Computed values

crystal, symmetry, system, method, remark, energy of formation [eV]
CaRh2Ge2, P4/nmm, "neutral vacancy on the Rh sublattice (V_Rh) (5-fold site), 30-atom supercell, referenced to the pure elements", SG4, doubtful: it includes the strain energy of another functional's geometry, 1.39
MnPtNi2, P4/mmm, "neutral O in an interstitial position (O_i), 32-atom supercell, referenced to the pure elements", r2SCAN, -, -1.06
Au4Cu3In, C2/m, "neutral Cu antisite on the In site (Cu_In), 32-atom supercell, referenced to the pure elements", PET-OMAD-S (machine-learned potential), -, 0.30
Ta2MoRh9, P4/mmm, "neutral vacancy on the Rh sublattice (V_Rh) (site 4 of 4), 48-atom supercell, referenced to the pure elements", MACE-MPA-0 (machine-learned potential), -, 2.64
TaNb14Mo, P4/mmm, "neutral Mo-on-Nb antisite (site 4 of 5), 32-atom cell, from the pure elements", HSE06, doubtful: it includes the strain energy of another functional's geometry, -0.23
SrAl2Te4, I422, "neutral Al vacancy, 28-atom cell, from the pure elements", vdW-DF-C09, doubtful: it includes the strain energy of another functional's geometry, 3.13
InGa3Se4Te2, Cm, "neutral F in an interstitial position (F_i), 30-atom supercell, referenced to the pure elements", WC, doubtful: it includes the strain energy of another functional's geometry, -2.12
Ti2WMoS8, Pmm2, "neutral vacancy on the S sublattice (V_S) (next to 2 Mo and 1 Ti), 24-atom supercell, referenced to the pure elements", r2SCAN+D3(BJ), -, 2.45
Mg2AuAg, P4/mmm, "neutral Mg-on-Au antisite, 32-atom cell, from the pure elements", r2SCAN, -, 1.12
YCrPt6, P4/mmm, "neutral vacancy on the Pt sublattice (V_Pt) (next to 4 Cr and 8 Pt), 32-atom supercell, referenced to the pure elements", MACE-MPA-0 (machine-learned potential), -, 1.57
double perovskite Cs2NaSbCl6, Fm-3m, "neutral Li interstitial, 30-atom cell, from the pure elements", r2SCAN+D3(BJ)-ATM, -, -0.57
TiPt3S3Se5, Cm, "neutral vacancy on the Se sublattice (V_Se) (site 5 of 5), 24-atom supercell, referenced to the pure elements", vdW-DF, doubtful: it includes the strain energy of another functional's geometry, 1.25
CaAg2Ga2, P4/nmm, "neutral N interstitial, 30-atom cell, from the pure elements", PBEsol, -, 0.41
HfTi3N, Pmn21, "neutral vacancy on the Ti sublattice (V_Ti) (13-fold site), 30-atom supercell, referenced to the pure elements", r2SCAN, -, 3.09
Ta2MoN3, Pmc21, "neutral vacancy on the N sublattice (V_N) (next to 4 Mo and 1 Ta), 24-atom supercell, referenced to the pure elements", PBEsol, -, 0.79
Mg2Cd2S3Se, Cmmm, "neutral Se vacancy, 32-atom cell, from the pure elements", r2SCAN, -, 3.04
Ru5Rh7, P2/m, "neutral vacancy on the Rh sublattice (V_Rh) (next to 10 Rh and 2 Ru), 24-site supercell, μ_Ru at the Ru-rich limit", r2SCAN, -, 2.13
RbH4VO2F4, C2/c, "neutral F vacancy (site 1 of 2), 24-atom cell, from the pure elements", r2SCAN, -, 5.44
Pt2CuGa, I4/mmm, "neutral Ga antisite on the Cu site (Ga_Cu), 32-atom supercell, referenced to the pure elements", PBEsol, -, -0.53
Ag6InAl, R-3, "neutral In interstitial, 32-atom cell, from the pure elements", PBEsol, -, 0.18
BaSrNCl, R3m, "neutral Sr vacancy, 28-atom cell, from the pure elements", PBEsol, -, 4.32
In2Al2PSb3, Pm, "neutral vacancy on the In sublattice (V_In) (next to 1 P and 3 Sb), 32-atom supercell, referenced to the pure elements", HSE06, doubtful: it includes the strain energy of another functional's geometry, 2.09
VBr2, P-3m1, "neutral Br vacancy, 27-atom cell, V-rich", SevenNet-0+D3(BJ) (machine-learned potential), not the ground state, 1.60
TaNb3Al12, P2/m, "neutral Ta antisite on the Al site (Ta_Al) (site 3 of 6), 32-atom supercell, referenced to the pure elements", MACE-MPA-0 (machine-learned potential), -, 1.51